Simulation summary

At the PBEsol level, the band of the bend of OH bonded to Hf and Si (one mode per cell) at the reacting site before the step O-HfBr3* + H → O-HfBr2* + HBr (earlier: HfBr4 binds at O-H and loses Br as HBr) on low-cristobalite SiO2(101) (single-silanol coverage: 4.9 nm⁻²) (1.6 nm² cell) (remark: such values missed their lab check in r2SCAN+rVV10) shows a harmonic wavenumber of 1161 cm-1.
According to r²SCAN+rVV10, the band of the symmetric N-H stretch of hydrogen-bonded NH2 bonded to Si (one mode per cell) at the reacting site after the step N-H* + HfCl4 → N-HfCl3* + HCl on β-Si3N4(10-10) (NH2: 4.5 nm⁻², NH: 4.5 nm⁻²) (1.3 nm² cell) (remark: such values missed their lab check in r2SCAN+rVV10; the product may have lower forms) has a harmonic wavenumber of 3450 cm-1 and a harmonic wavenumber with D in place of H of 2495 cm-1.
At the PBEsol at r²SCAN's lattice level, an aluminum–vacancy defect pair (Al(La)–V(O)) in hexagonal La2O3 (charge -1, at a 4-fold site of O, C1 but nearly Cs symmetry, local vibrational mode: the 2nd highest of 2, mainly a stretch of O-Al) (remark: its lab check passed, but had no case like this; may lie within the host's longitudinal optical band) shows a harmonic wavenumber of 543 cm-1.